Q: What does rev-vdW-DF2//r2SCAN+rVV10 give for the reaction [C6H5N]H* + Hf(NMe2)4 → [C6H5N]Hf(NMe2)3* + HNMe2 (Hf(NMe2)4 = tetrakis(dimethylamido)hafnium) at a full inhibitor layer of aniline (bound by aniline → C6H6N* + H*; 1.7 per nm²), less one molecule per cell, on HfO2 (amorphous, bare surface) (lateral cell area: 1.19 nm²) (remark: not checked against measurements; one patch of a glass that a learned potential made; the reference layer relaxed to a lower form)?
A: The apparent barrier (transition state vs. separated reactants) is -1.40 eV, the activation barrier relative to the adsorbed state is 1.16 eV, the E(adsorbed products) − E(separated reactants) is -2.23 eV and the net reaction energy with reactants and products at infinite separation is -1.63 eV.

Q: What does transition-state theory on rev-vdW-DF2//r2SCAN+rVV10 give for the reaction Ru(PhEt)(Et-chd) → Ru(PhEt)* + Et-chd (Ru(PhEt)(Et-chd) = (1-ethyl-1,4-cyclohexadiene)(ethylbenzene)ruthenium) at a full inhibitor layer of (dimethylamino)trimethylsilane (bound by SiMe3(NMe2) + H* → SiC3H9* + C2H7N; 2.8 per nm²) on non-crystalline SiO2 with 4.1 surface OH groups per square nanometer (lateral cell area 1.45 nm², under 10 Pa of gas) (remark: not checked against measurements; a higher saddle may lie on the way; from a constrained structure, not a true saddle; one patch of a glass that a learned potential made; the constraint may raise the top; the slab has a lower form; the true top may be higher; with estimated vibrations)?
A: The decadic logarithm of the reaction probability per incident molecule at 250 °C is -41.4.

Q: What does transition-state theory on rev-vdW-DF2//r2SCAN+rVV10 give for the reaction RuO4 → RuO3* + O* at a full inhibitor layer of 3-hexyne (bound by hexyne → C6H9* + ½ H2; 2.8 per nm²), less one molecule per cell, on bare TiN(100) (1.78 nm² cell, gas at 10 Pa) (remark: not checked against measurements; from a constrained structure, not a true saddle; its electronic state is in doubt; no saddle was found; with estimated vibrations)?
A: The decadic logarithm of the reaction probability per incident molecule at 250 °C is 0.0.

Q: What does r2SCAN+rVV10 give for the reaction C11H26NSi* → C8H17* + C3H9NSi* at a full inhibitor layer of (dimethylamino)dimethyl(octyl)silane (bound by SiMe2(nOct)(NMe2) → SiC11H26N* + CH3*; 1.3 per nm²) on bare W(110) surface (lateral cell area: 1.48 nm²) (remark: this method missed its lab check on layers' densities and losses; the products may lie far above their lowest places)?
A: The reaction energy to the adsorbed products is -0.14 eV.